DFT results

mBJ predicts that orthorhombic calcium tetraborate (CaB4O7) (space group Cmcm) has a hole mass (harmonic mean over directions) of 3.402 m_e.
r²SCAN predicts that Cs2InBiI6 (space group R3) (+1.5% shear strain between [1-100] and [0001]) (remark: doubtful: the cells may differ in a second way, such as a distortion that only some of them made, so their differences needn't come from the stated change) has a hole mass (harmonic mean over directions) of 0.067 m_e.